Computed values

SrRh [P63/mmc] by DFT-r2SCAN -> elastic constant (C11) 83.7 GPa, elastic constant (C12) 33.1 GPa, elastic constant (C13) 35.0 GPa, elastic constant (C33) 186 GPa, elastic constant (C44) 15.3 GPa
V2MnB2 [Immm] by DFT-r2SCAN -> mean Bader basin volume (V) 9.1 Å³, mean Bader basin volume (Mn) 10.8 Å³, mean Bader basin volume (B) 9.4 Å³
S6Sb2ScTl3 [C2/m] by r2SCAN+rVV10 -> electrons per atom (filled shells, Sb 5p) 2.2, electrons per atom (filled shells, S 3p) 4.7, band centre from the valence band top (filled shells, S 3p) -2.79 eV
AlAu8Hf2 [Immm] by DFT-r2SCAN -> electrons per atom (filled shells, Hf 5d) 3.1, band centre from the Fermi level (filled shells, Hf 5d) -3.49 eV, electrons per atom (filled shells, Au 5d) 9.6, band centre from the Fermi level (filled shells, Au 5d) -5.34 eV, electrons per atom (filled shells, Al 3p) 2.6, band centre from the Fermi level (filled shells, Al 3p) -4.52 eV